| Compound | Symmetry | Case | Theory | q$_{Bader}$(O) at 3.0 Å from the defect centre (mean of 2 atoms, lower-valued of 2 distinct sets there) [e] | q$_{Bader}$(O) for one atom 3.0 Å from the defect center (higher of 2 distinct values at this distance) [e] | Bader charge of one Hf atom 3.1 Å from the defect center [e] | Bader charge of one Hf atom 3.5 Å from the defect center [e] | Bader charge of one O atom 3.5 Å from the defect center [e] | Bader charge of one Hf atom 3.6 Å from the defect center [e] |
|---|---|---|---|---|---|---|---|---|---|
| monoclinic HfO2 | P21/c | Ta on Hf's site next to interstitial H, charge 0 | DFT (r2SCAN) | -1.31 | -1.28 | 2.65 | 2.65 | -1.35 | 2.65 |